Computed values

At the HSE06 level, MgCdSi2As4 (I-4, #82) (-2.4% [110] uniaxial strain) shows a calculated min. direct gap of 1.979 eV.
According to AK13, tantalum nitride (I41md, #109) (+2.4% biaxial (001) strain at constant perpendicular cell length) has a calculated min. direct gap of 0.970 eV.